Q: What does r2SCAN+rVV10 give for the (101) surface of Ag2Ga2Te3S (C2)?
A: The E_surf is 0.4 J/m².

Q: What does DFT-r2SCAN give for the (110) surface of PaCo2Al (Fm-3m) (remark: perhaps lowered by a distortion)?
A: The E_surf is 1.5 J/m².

Q: What does DFT-r2SCAN give for the (110) surface of TiFeOsSi (F-43m) (NSP calculation)?
A: The E_surf is 2.8 J/m².

Q: What does DFT-r2SCAN give for the (211) surface of LaMg8 (I4/mmm)?
A: The E_surf is 0.8 J/m².

Task: estimate the DFT-r2SCAN result for the (105) surface of MoC (I4_1md).
Answer: E_surf 3.5 J/m²

Q: What does DFT-r2SCAN give for the (01-11) surface of LiAuGa2O4 (P-3m1)?
A: The E_surf is 1.0 J/m².

Q: What does DFT-r2SCAN give for the (11-1) surface of Ca8As2S5 (P2_1/c) (remark: may be polar)?
A: The E_surf is 0.7 J/m².

Task: estimate the DFT-r2SCAN result for the (102) surface of ZnB2O4 (I-4).
Answer: E_surf 1.2 J/m²

Q: What does DFT-r2SCAN give for the (10-11) surface of Ba8Au9Bi9 (P6_3mc)?
A: The E_surf is 0.5 J/m².

Task: estimate the DFT-r2SCAN result for the (110) surface of CdSiN2 (Pna21) (remark: may be polar).
Answer: E_surf 1.9 J/m²

Q: What does r2SCAN+rVV10 give for the (41-50) surface of HgBe3I6 (R-3)?
A: The E_surf is 0.2 J/m².

Task: estimate the DFT-r2SCAN result for the (11-2) surface of monoclinic K3Na(SeO4)2.
Answer: E_surf 0.4 J/m²

Task: estimate the DFT-r2SCAN result for the (100) surface of CuV4S8 (F-43m).
Answer: E_surf 0.2 J/m²

Q: What does DFT-r2SCAN give for the (10-17) surface of NiHf(BO3)2 (R-3)?
A: The E_surf is 1.1 J/m².

Task: estimate the DFT-r2SCAN result for the (211) surface of B2 HfCo (Pm-3m).
Answer: E_surf 2.5 J/m²

Task: estimate the r2SCAN+rVV10 result for the (110) surface of garnet-type Sr3In2Ge3O12.
Answer: E_surf 1.5 J/m²

Q: What does DFT-r2SCAN give for the (114) surface of HfW2B4 (Immm)?
A: The E_surf is 2.8 J/m².

Task: estimate the DFT-r2SCAN result for the (10-1) surface of NaY2S3 (C2/m).
Answer: E_surf 0.6 J/m²

Q: What does vdW-DF3-opt2 give for the (001) surface of TaNbS (P4/nmm)?
A: The E_surf is 0.4 J/m².

Task: estimate the DFT-r2SCAN result for the (010) surface of LuYO2(O2) (Cm).
Answer: E_surf 1.5 J/m²

Task: estimate the DFT-r2SCAN result for the (010) surface of Mn5Si (C2/m).
Answer: E_surf 1.8 J/m²

Q: What does DFT-r2SCAN give for the (011) surface of PdHf7O16 (Cc)?
A: The E_surf is 1.7 J/m².

Task: estimate the DFT-r2SCAN result for the (010) surface of ZnGa2TeS3 (P1).
Answer: E_surf 0.5 J/m²

Q: What does DFT-r2SCAN give for the (110) surface of MgBeSe2 (Pna21)?
A: The E_surf is 0.4 J/m².

Task: estimate the r2SCAN+rVV10 result for the (010) surface of AcSBr (Pbca).
Answer: E_surf 0.4 J/m²

Task: estimate the DFT-r2SCAN result for the (201) surface of pyrite-type PdAs2.
Answer: E_surf 1.1 J/m²

Q: What does r2SCAN+rVV10 give for the (40-3) surface of Tl3CdBr2Cl3 (C2/m)?
A: The E_surf is 0.2 J/m².

Q: What does DFT-r2SCAN give for the (101) surface of Ta4NbRe5 (I4/mmm)?
A: The E_surf is 3.6 J/m².

Q: What does r2SCAN+rVV10 give for the (010) surface of HfBi2 (Pnnm)?
A: The E_surf is 0.9 J/m².

Task: estimate the DFT-r2SCAN result for the (210) surface of Zn6PtO8 (Fm-3m) (remark: may be polar).
Answer: E_surf 1.4 J/m²

Task: estimate the DFT-r2SCAN result for the (11-20) surface of LaRh (P6_3/mmc) (remark: perhaps lowered by a distortion).
Answer: E_surf 0.5 J/m²

Task: estimate the r2SCAN+rVV10 result for the (111) surface of Se2S (C2).
Answer: E_surf 0.3 J/m²